Calculated properties

formula; symmetry; case; method; remark; result
MoNaCl6; R-3; neutral Cl self-interstitial, 32-atom cell, from the pure elements; PET-OMat-S (machine-learned potential); -; defect formation energy 0.20 eV
Ti2Rh; I4/mmm; -; WC; -; density of states within about 0.4 eV of the Fermi level 0.644 states/eV per atom
La4RuCu3; Pmm2; Zn substituting for Cu (next to 7 La and 2 Ru), 1 in 12; PET-OMat-S (machine-learned potential); -; substitution energy -0.28 eV
ZnGa3Al12; P4/mmm; neutral Al vacancy (site 4 of 5), 32-atom cell, from the pure elements; HSE06; doubtful: it includes the strain energy of another functional's geometry; defect formation energy 0.16 eV
GdSi; -; thin (010)-oriented layer, about 8 Å thick, with La for the outermost Gd; HISS; -; computed band gap 0.00 eV
SnCsFBr2; P2_1/m; (010)-oriented surface, 10.9 Å film; PBEsol; -; surface energy 0.21 J/m²
CrRb2F5; P4/mmm; neutral Cr vacancy, 32-atom cell, from the pure elements; HSE06; doubtful: it includes the strain energy of another functional's geometry; defect formation energy 12.81 eV
Sr8AsP5; I-4; neutral interstitial H, 28-atom cell; HSE06; -; density of states within about 0.4 eV of the Fermi level 0.615 states/eV per atom
HfCu2Tl2Se4; C2/m; -; HSE06; -; shortest distance between two atoms 2.448 Å
wolframite-type MgMoO4; P2/c; Ta substituting for Mo, 1 in 4; r²SCAN; -; "net spin moment of the cell 1 μB; largest spin moment on one atom 0.196 μB"
CdPb5Se3Te3; P1; neutral Te-on-Pb antisite defect (next to 5 Se and 1 Te), 24-atom cell, from the pure elements; r²SCAN; doubtful: it includes the strain energy of another functional's geometry; defect formation energy 1.97 eV
Ag4TeSe5; I4/m; (110)-oriented surface, 12.3 Å film; HSE06; -; computed band gap 0.00 eV
In5As4Sb; Cm; neutral As vacancy (site 1 of 2), 30-atom cell, from the pure elements; r²SCAN+D3(BJ)-ATM; -; defect formation energy 2.85 eV
kesterite ZnCu2GeS4; I-4; Ag incorporated on the Zn sublattice, 1 in 4; r²SCAN+SOC; -; substitution energy 1.76 eV
FeSrO2Cl; C2/m; -; HSE06; not the ground state; "computed widest gap near the Fermi level 2.784 eV; computed gap between filled and empty levels 2.784 eV; largest spin moment on one atom 4.037 μB"
Sc3PtC; Imma; neutral Sc vacancy (13-fold site), 30-atom cell; r²SCAN; doubtful: a label or description may not fit the structure that was computed; density of states within about 0.4 eV of the Fermi level 0.709 states/eV per atom
ZrY2P3; I4/mmm; (100)-oriented surface, 7.7 Å film; HSEsol+SOC; -; computed band gap 0.00 eV
Sc5As4S; I4/m; (100)-oriented surface, 8.5 Å film; HSE06; -; computed band gap 0.00 eV
SnZrS3Se; Cm; neutral Se vacancy, 36-atom cell, from the pure elements; rVV10; -; defect formation energy 0.73 eV
In8Zn; I4/mmm; -; PBEsol; without LO-TO splitting; top optical phonon 113 cm⁻¹
Hg4Cd2MgTe7; Cm; Sb incorporated on the Te sublattice (next to 3 Cd and 1 Hg), 1 in 21; MS-B86bl; doubtful: it includes the strain energy of another functional's geometry; substitution energy 1.32 eV
Ag2Ra2LiNaAs4; C222; -; LAK; doubtful: it includes the strain energy of another functional's geometry; energy of formation -0.63 eV per atom
Ta2VO6; P42/mnm; Sc substituting for V, 1 in 4; PBEsol; "not the ground state; doubtful: the moment doesn't fit the electron count, so bands are partly filled on this k-mesh"; "net spin moment of the cell 9.069 μB; largest spin moment on one atom 1.907 μB"
AgMo6; Fmmm; (010)-oriented surface, 10.9 Å film; r²SCAN; -; surface energy 2.57 J/m²